DFT results

According to PBEsol, MgCdSnS3 [P3m1] has an electron effective mass m* of 0.27 m0.

According to r²SCAN, MgPdAgIn [F-43m] has a mass per unit volume of 8.359 g/cc, a mean nearest-neighbor separation of 2.836 Å, a cell parameter a of 6.549 Å and an average Pd-site bond length (8 nearest neighbors) of 2.836 Å.

According to HISS, Pb3Si2C3 [Fmm2] has a DOS within ~0.2 eV of E_F of 0.406 states/eV per atom.

According to mBEEF, Hf2Mn3Ga [R-3m] (+0.5% biaxial strain in the (0001) plane) has a DOS within ~0.2 eV of E_F of 0.829 states/eV per atom, an E_strain of 0.688 meV/atom and a half-trace of the in-plane stress tensor (compression negative) of 2.067 GPa.